DFT results

Within HSE, a hydrogen interstitial defect (H_i) in Y3InO6 (R-3) is found to have an ε(+1/-1) − E_v of 3.71 eV and an E_c − ε(+1/-1) of 1.49 eV.
Within r2SCAN with HSE06 band edges, a lithium substitutional on zinc (Li_Zn) in LN-type ZnSnO3 is found to have an ε(0/-1) − E_v of 0.79 eV and an E_c − ε(0/-1) of 2.35 eV.
Interstitial Ag in MgO (Fm-3m) was studied in DD-RSH-CAM (remark: further charges may be stable), where its ε(0/-1) − E_v equals 7.72 eV and its E_c − ε(0/-1) equals 0.85 eV.
The complex formed by a hafnium vacancy and silicon on the hafnium site (V_Hf–Si_Hf) in hafnon (HfSiO4) was studied in PBE0 (remark: the host may rearrange around Si_Hf–v_Hf(+1)), where its ε(+1/0) − E_v equals 1.28 eV.
Within HSE, an oxygen self-interstitial (O_i) in monoclinic HfO2 is found to have an ε(+2/+1) − E_v of 0.83 eV, an E_c − ε(+2/+1) of 4.89 eV, an ε(+1/0) − E_v of 0.94 eV, an E_c − ε(+1/0) of 4.77 eV, an ε(0/-2) − E_v of 2.49 eV and an E_c − ε(0/-2) of 3.23 eV.
A sulfur vacancy (V_S) in Cd5SeS4 (R3m) (site 3a at 0 0 0.25) was studied in HSE (remark: further charges may be stable), where its ε(+2/0) − E_v equals 1.05 eV and its E_c − ε(+2/0) equals 0.66 eV.
A selenium vacancy (V_Se) in HgGa4P4Se (R3m) was studied in r2SCAN with HSE06 band edges (remark: further charges may be stable), where its ε(+2/0) − E_v equals 0.04 eV, its E_c − ε(+2/0) equals 1.59 eV, its ε(0/-2) − E_v equals 0.88 eV and its E_c − ε(0/-2) equals 0.76 eV.
Within r2SCAN+rVV10 with HSE06 band edges, Br on S's site in Ba3ThSe5S2 (Imm2) is found to have an ε(+1/0) − E_v of 0.82 eV, an E_c − ε(+1/0) of 1.66 eV, an ε(0/-1) − E_v of 0.87 eV and an E_c − ε(0/-1) of 1.61 eV.